{"compound": "InAl3N2As2", "space_group": "P3m1, No. 156", "method": "PET-OMat-S (machine-learned potential)", "shear modulus (Hill average) [GPa]": 38.60, "Young's modulus (Hill average) [GPa]": 101.1, "elastic constant C11 [GPa]": 128.8, "elastic constant C12 [GPa]": 64.46, "elastic constant C13 [GPa]": 59.28, "elastic constant C33 [GPa]": 181.4}
{"compound": "RhCu2", "space_group": "P-3m1, No. 164", "system": "Fe_Rh, substitution level 1/9", "method": "HSE", "density of states within about 0.4 eV of the Fermi level [states/eV per atom]": 0.414, "largest spin moment on one atom [μB]": 3.468}
{"compound": "Y2SnN", "space_group": "R-3m", "system": "(11-20) surface, 7.0 Å film", "method": "LDA", "remark": "doubtful: it includes the strain energy of another functional's geometry", "surface energy [J/m2]": 1.49}
{"compound": "Zr4TiIn3", "space_group": "I4/mmm", "system": "(100) surface, 4.3 Å film", "method": "PET-OMAD-S (machine-learned potential)", "surface energy [J/m2]": 1.43}
{"compound": "InGa3P3As", "space_group": "Amm2", "system": "Ge substituting for Ga (next to 1 As and 3 P), 1 in 12", "method": "GGA-PBEsol", "remark": "doubtful", "substitution energy [eV]": 1.33}
{"compound": "Sc2V2O7", "space_group": "C2/m, No. 12", "system": "(010) surface, 8.9-Å-thick slab", "method": "PBEsol+DMFT", "largest lasting moment of a d shell in the paramagnet [μB]": 0.802, "largest instantaneous moment of a d shell [μB]": 1.602, "mass enhancement of the quasiparticles": 2.524}
{"compound": "Pt4Ni3Ga", "space_group": "C2/m, No. 12", "system": "neutral Vac_Ni (next to 4 Ni and 8 Pt), 32-site supercell, all Δμ = 0 relative to the elemental phases", "method": "SOGGA", "remark": "doubtful: it includes the strain energy of another functional's geometry", "formation energy [eV]": 1.40}
{"compound": "HfSiC2", "space_group": "Pmc2_1, No. 26", "system": "neutral Vac_Si, 32 atoms per supercell", "method": "MN15-L", "computed widest gap near the Fermi level [eV]": 0.736, "computed gap between filled and empty levels [eV]": 0.736}